Crystal & Space group & Functional & Result \\
\hline
monoclinic FeV$_{3}$O$_{8}$ & Cm, no. 8 & r2SCAN+U shifted to the HSE06 gap & refractive index at long wavelengths 2.46; electronic permittivity 6.04; refractive index at 589 nm 3.04; birefringence at long wavelengths 0.297; birefringence at 589 nm 0.538; onset of direct absorption at 1 per μm 2.13 eV \\
IrPdZn5 & P4/mmm & r2SCAN & calculated band gap 0.00 eV \\